Simulation summary

Q: What does r2SCAN give for HgIrF6 in R-3 (remark: doubtful)?
A: The formation energy from the elements is -1.65 eV/atom.

Q: What does PBEsol give for Li₄HF₃ in Pm3̄m?
A: The formation energy from the elements is -2.33 eV/atom.

Task: estimate the HSE06 result for NbRu₂Li in Fm3̄m.
Answer: formation energy from the elements -0.21 eV/atom

Q: What does rMS-RPBEl give for NbWS₃Se in R3m (remark: doubtful: it includes the strain energy of another functional's geometry)?
A: The formation energy from the elements is -0.72 eV/atom.

Task: estimate the PBEsol result for Hg₄SrAs₂ in R3̄m.
Answer: formation energy from the elements -0.22 eV/atom

Q: What does PBEsol give for In₄Bi₂SeS in I4̄m2?
A: The formation energy from the elements is -0.21 eV/atom.

Task: estimate the LDA result for CoNiAs in P6̄2m (remark: doubtful: it includes the strain energy of another functional's geometry).
Answer: formation energy from the elements -0.19 eV/atom

Task: estimate the PBEsol result for Mg₂Fe₃Ge in R3̄m.
Answer: formation energy from the elements -0.08 eV/atom

Q: What does HSE06 give for NaCd₂AlTe₄ in I4̄2m?
A: The formation energy from the elements is -0.69 eV/atom.

Q: What does PBEsol give for V₆SnSi in Pm3̄?
A: The formation energy from the elements is -0.29 eV/atom.

Task: estimate the r2SCAN result for MnNi₂Al₃ in P4/mmm (remark: not the ground state; doubtful).
Answer: formation energy from the elements -0.56 eV/atom

Q: What does MACE-MPA-0+D3(BJ) (machine-learned potential) give for C₄Br₆ in C2/m (remark: doubtful: it relaxed to a cell whose proportions differ from the given one's by over 8%)?
A: The formation energy from the elements is 0.19 eV/atom.

Task: estimate the PBE+U result for Ruddlesden-Popper Sr₃Mn₂O₇.
Answer: formation energy from the elements -2.61 eV/atom

Q: What does PBEsol give for Ag₂AlInO₄ in P2/m?
A: The formation energy from the elements is -1.49 eV/atom.

Task: estimate the RPA@r²SCAN result for AuSb in P2₁/m (remark: doubtful: it includes the strain energy of another functional's geometry).
Answer: formation energy from the elements 0.03 eV/atom

Q: What does HSE06 give for Sr2SnS3 in C2/m?
A: The formation energy from the elements is -1.62 eV/atom.